Calculated properties

- SrPtTeO6 [P312]: r²SCAN elastic Debye temperature 370.7 K
- Ca2PbO3 [P-3m1]: DFT-LDA elastic Debye temperature 453.3 K
- KLaIn2Cl6 [R3]: GGA-PBEsol elastic Debye temperature 109.4 K
- Mg5Ag6Al [Immm]: GGA-PBEsol elastic Debye temperature 295.2 K
- RuW3Ni2Ag2Al8 [Fmmm]: GGA-PBEsol elastic Debye temperature 386.7 K
- BaSrRhH5 [Imm2]: GGA-PBEsol elastic Debye temperature 296.7 K
- AuCu3 [Pmm2]: GGA-PBEsol elastic Debye temperature 273.7 K; vs experiment: AuCu3 (Pm-3m): Debye temperature = 284 K
- Sc2SbAs [R-3m]: r²SCAN elastic Debye temperature 355.6 K